DFT results

| compound | symmetry | functional | remark | result |
|---|---|---|---|---|
| trigonal Ba2YbPt2 | P-3m1, No. 164 | r2SCAN | the magnetic order is undecided | maximum local magnetic moment 0.27 Bohr magnetons; magnetization 0.01 T; absolute DOS spin polarization at EF 63 %; magnetic energy difference ΔE = E_other − EFM (lowest-energy other order) -0.2 meV per magnetic atom |
| orthorhombic MoRuGe | Pnma, No. 62 | r2SCAN | - | maximum local magnetic moment 0.86 Bohr magnetons; magnetization 0.00 T; absolute DOS spin polarization at EF 0.0 %; magnetic energy difference ΔE = E_other − EFM (lowest-energy other order) -25 meV per magnetic atom |
| tetragonal CaFe2Al2 | I4/mmm, No. 139 | r2SCAN | - | maximum local magnetic moment 2.47 Bohr magnetons; magnetization 0.00 T; absolute DOS spin polarization at EF 0.0 %; magnetic energy difference ΔE = E_other − EFM (lowest-energy other order) -99.7 meV per magnetic atom |
| rhombohedral KLi2FeF6 | R3, No. 146 | r²SCAN+U | the magnetic order is undecided | maximum local magnetic moment 4.09 Bohr magnetons; magnetization 0.47 T; magnetic energy difference ΔE = E_other − EFM (lowest-energy other order) 0.0 meV per magnetic atom |
| FeO2 | Ima2 | r2SCAN | - | maximum local magnetic moment 2.74 Bohr magnetons; magnetization 0.00 T; magnetic energy difference ΔE = E_other − EFM (lowest-energy other order) -157 meV per magnetic atom |
| rhombohedral Rb4MnZr2Cl12 | R-3m, No. 166 | r²SCAN+rVV10 | the magnetic order is undecided | maximum local magnetic moment 4.12 Bohr magnetons; magnetization 0.00 T; magnetic energy difference ΔE = E_other − EFM (lowest-energy other order) -1 meV per magnetic atom |
| monoclinic Li5VOF5 | C2/m, No. 12 | r²SCAN+U | - | maximum local magnetic moment 2.19 Bohr magnetons; magnetization 0.00 T; magnetic energy difference ΔE = E_other − EFM (lowest-energy other order) -55 meV per magnetic atom |
| cubic MgNi3H | Pm-3m, No. 221 | r2SCAN | - | maximum local magnetic moment 0.32 Bohr magnetons; magnetization 0.19 T; absolute DOS spin polarization at EF 80 %; magnetic energy difference ΔE = E_other − EFM (lowest-energy other order) 21 meV per magnetic atom |